First-principles data

Formula & Space group & System & Method & Remark & Result \\
\hline
α-antimony telluride & - & magnesium interstitial (Mg_i) & HSE06 & a further charge may be stable; a lower state may be missing; this method missed its lab check & highest stable charge 2 e; lowest stable charge 0.00 e \\
InAl7N8 & Cm & Pb on In's site, an ordered alloy & DD-RSH-CAM & this method missed its lab check & highest stable charge 1 e; lowest stable charge -1 e \\
h-boron nitride & - & silicon interstitial (Si_i) & r2SCAN+rVV10 with HSE06 band edges & a lower state may be missing & highest stable charge 2 e \\
alpha-tellurium dioxide & P41212, no. 92 & substitutional tungsten on the tellurium site (W_Te) & DD-RSH-CAM & a further charge may be stable & highest stable charge 2 e; lowest stable charge 0.00 e \\
cassiterite (tin dioxide) & - & tungsten interstitial (W_i) & r2SCAN with HSE06 band edges & a lower state may be missing; the guest may have taken a host atom's site; a further charge may be stable & highest stable charge 6 e \\
romarchite (tin monoxide) & - & tungsten interstitial (W_i) & DD-RSH-CAM & a lower state may be missing; this method missed its lab check & highest stable charge 1 e; lowest stable charge 0.00 e \\
alpha-Ga2O3 & R-3c & interstitial Zn & r2SCAN with HSE06 band edges & a further charge may be stable; a lower state may be missing & highest stable charge 2 e; lowest stable charge 0.00 e \\
GeSi3 & P-4m2 & Er on Si's site, an ordered alloy, on the 2g site with 2 Si + 2 Ge neighbours at a mean 2.38 Å & DD-RSH-CAM & a further charge may be stable; this method missed its lab check & highest stable charge 1 e; lowest stable charge -1 e \\
gallium(III) arsenide (GaAs) & - & Br at the As position & r2SCAN with HSE06 band edges & a further charge may be stable & highest stable charge 2 e; lowest stable charge 0.00 e \\
zinc-blende InAs & F-43m & S on As's site & HSE06 & a further charge may be stable; this method missed its lab check & highest stable charge 1 e; lowest stable charge 0.00 e \\
alpha-silicon nitride & P31c, no. 159 & substitutional carbon on the nitrogen site (C_N), site 2a, first coordination shell 3 × Si, average site–Si distance 1.73 Å & DD-RSH-CAM & this method missed its lab check & highest stable charge 1 e; lowest stable charge -1 e \\
zinc blende GeSi & - & manganese interstitial (Mn_i) & r2SCAN with HSE06 band edges & a lower state may be missing; a charge may not be stable & highest stable charge 2 e \\
rutile MgF2 & P42/mnm & N on F's site & r2SCAN with HSE06 band edges & a further charge may be stable & highest stable charge 3 e; lowest stable charge -2 e \\
2H-tungsten diselenide & - & fluorine interstitial (F_i) & DD-RSH-CAM & a lower state may be missing; this method missed its lab check & highest stable charge 0.00 e; lowest stable charge -1 e \\
In4AsP3 & P-43m, no. 215 & magnesium interstitial (Mg_i), chemically ordered alloy & r2SCAN+rVV10 with HSE06 band edges & a further charge may be stable; a lower state may be missing & highest stable charge 2 e; lowest stable charge 0.00 e \\
indium gallium zinc oxide & R3m, no. 160 & substitutional fluorine on the oxygen site (F_O), Wyckoff 3a site, coordinated by 1 Ga and 3 Zn, mean neighbour distance 1.98 Å & DD-RSH-CAM & a further charge may be stable; this method missed its lab check & highest stable charge 1 e; lowest stable charge 0.00 e \\
monoclinic As2Se3 & P21/c & B on Se's site, on the 4e site with 2 As neighbours at a mean 2.41 Å & DD-RSH-CAM & a lower state may be missing & highest stable charge 1 e; lowest stable charge -1 e \\
CuAu-ordered GaAlAs2 & P-4m2 & interstitial Ti, an ordered alloy & HSE06 & a lower state may be missing; a further charge may be stable; this method missed its lab check & highest stable charge 2 e; lowest stable charge 0.00 e \\
cubic Y2O3 & Ia-3 & Mo on Y's site, on the 8a site with 6 O neighbours at a mean 2.28 Å & r2SCAN with HSE06 band edges & - & highest stable charge 3 e \\
AlSb & F-43m & interstitial Ti & HSE06 & a lower state may be missing; a charge may not be stable; this method missed its lab check & highest stable charge 2 e \\
ferroelectric LiNbO3 & R3c & interstitial Si & r2SCAN with HSE06 band edges & a lower state may be missing; the guest may have taken a host atom's site; a further charge may be stable & highest stable charge 4 e \\
B-tantalum pentoxide & - & substitutional bismuth on the tantalum site (Bi_Ta) & r2SCAN with HSE06 band edges & - & highest stable charge 2 e; lowest stable charge -2 e \\
HZO & Cmmm, no. 65 & substitutional bismuth on the hafnium site (Bi_Hf) & r2SCAN with HSE06 band edges & this method missed its lab check & highest stable charge 1 e; lowest stable charge -1 e \\
Dy2O3 & Ia-3 & H on O's site & DD-RSH-CAM & a further charge may be stable; this method missed its lab check & highest stable charge 1 e; lowest stable charge -1 e \\
PZT 50/50 & R3m, no. 160 & substitutional arsenic on the zirconium site (As_Zr) & DD-RSH-CAM & this method missed its lab check & highest stable charge 1 e; lowest stable charge -1 e \\
an adatom of Cl on free-standing monolayer GaSe & - & - & HSE06 & - & highest stable charge 1 e; lowest stable charge -1 e \\
GaAl7N8 & Cm, no. 8 & substitutional tantalum on the gallium site (Ta_Ga), chemically ordered alloy & HSE06 & - & highest stable charge 2 e; lowest stable charge -1 e \\
4H-SiC & P63mc & Ni on Si's site, on the 2b site with 4 C neighbours at a mean 1.89 Å & r2SCAN with HSE06 band edges & this method missed its lab check & highest stable charge 2 e; lowest stable charge -2 e \\
indium nitride & - & nickel interstitial (Ni_i) & r2SCAN with HSE06 band edges & a lower state may be missing; a further charge may be stable; this method missed its lab check & highest stable charge 2 e; lowest stable charge 1 e \\
boron carbide & Cm, no. 8 & substitutional nitrogen on the carbon site (N_C), site 2a, first coordination shell 4 × B, average site–B distance 1.56 Å & DD-RSH-CAM & this method missed its lab check & highest stable charge 1 e; lowest stable charge -1 e \\
ordered inverse spinel zinc orthostannate & P4122, no. 91 & substitutional calcium on the tin site (Ca_Sn) & r2SCAN with HSE06 band edges & a further charge may be stable & highest stable charge -1 e; lowest stable charge -2 e \\
2H-molybdenum ditelluride & - & fluorine interstitial (F_i) & DD-RSH-CAM & a lower state may be missing; this method missed its lab check & highest stable charge 1 e; lowest stable charge -1 e \\